Simulation summary

At the r2SCAN+rVV10 level, AgSc₂O₂(PO₄) [P2₁/c, #14] shows a magnetic moment of 0.00 μB per atom.

At the G0W0 from HSE06 with spin-orbit coupling level, Bi₂Sb₄Te₃ [P-3m1, #164] (start: HSE06) shows an inversion energy by G0W0 (negative if inverted) of -0.96 eV.

At the r2SCAN level, CaCl₂F₈ [I422, #97] shows a shear modulus of 16 GPa and a Young's modulus of 43 GPa.

At the r2SCAN+U+rVV10 level, NbMoO₂Br₄ [C2/c, #15] shows a formation energy of -1.44 eV per atom.

According to r2SCAN, CeVSe₃ [Cmcm, #63] has a volume of 22.8 Å³ per atom.

At the r2SCAN level, MnTe₂ [Pnnm, #58] shows a density of 6.02 g/cm³, a cohesive energy of 2.97 eV/atom and a states at Fermi level of 0.148 per eV per atom. Measurements on MnTe2 (Pa-3) find a density of 6.15 g/cm³ (from lattice constant).

According to r2SCAN, CoSnGe [P4/nmm, #129] has a volume of 17.0 Å³ per atom.

At the r2SCAN+rVV10 level, Ba₃Pb₂Sn₂Ge₂ [P-1, #2] shows a formation energy of -0.63 eV per atom.

At the r2SCAN+rVV10 level, K₃SbTe₄ [I-43m, #217] shows a volume of 37.5 Å³ per atom.

According to r2SCAN, Zr₂GeN₄ [I-42d, #122] has a magnetic moment of 0.00 μB per atom.

According to spin-polarised G0W0 from HSE06, Fe3In2O6 [P-1] (start: HSE06) has a margin from the conduction edge up to the lowest empty d level by G0W0 from HSE06 of 2.72 eV.

At the r2SCAN level, AlGe₄ [Cmcm, #63] shows a density of 4.80 g/cm³, an energy above competing phases of 23 meV/atom, a cohesive energy of 3.80 eV/atom and a states at Fermi level of 0.10 per eV per atom.